ilmenite TiFeO3 in R-3 by PBEsol -> lattice constant a 5.024 Å, cell parameter along the c axis 13.87 Å, theoretical density 4.985 g/cm3, avg. NN distance r_NN 1.922 Å, shortest center-to-vertex distance in the O coordination polyhedron 1.896 Å, longest center-to-vertex distance in the O coordination polyhedron 2.125 Å [experiment: a = 5.083, c = 14.04 Å (ilmenite), density = 4.79 g/cm³ (ilmenite, 298 K, X-ray density)]
Zn7S4Se3 in R3m by HSE06 -> theoretical band-gap energy 2.6 eV
HfSi3C4 in P3m1 by r2SCAN+SOC -> average electron effective mass 0.75 m_0
Ga3AlIn4N7As in No. 6 by PBE -> As-site bond length averaged over the 4 nearest neighbours 2.431 Å
Ga3InSb4 in No. 38, 1 GPa by r2SCAN -> volume 30 A^3/atom
MoSTe in No. 160, +3% biaxial strain in (0001), no Poisson relaxation by GW (G₀W₀@PBE) -> theoretical band-gap energy 0.6 eV
Ca3PVO7 in I4mm by PBE -> volume 11 A^3/atom
AlGa3O6 in No. 146, +1.5% (0001) biaxial strain by PET-OMat-S (machine-learned potential) -> strain energy per atom 5.878 meV/atom, average in-plane stress (tensile positive) 6.377 GPa